Simulation summary

orthorhombic Ru2AgCu3(010) surface (Amm2), 3.8 Å thick by SevenNet-0 (machine-learned potential) => surface energy σ 1.69 J m⁻²
SiTe (Cmc21), sheet, 1 layer by PET-OMat-S+D3(BJ) (machine-learned potential) => energy of cleavage 0.43 J m⁻²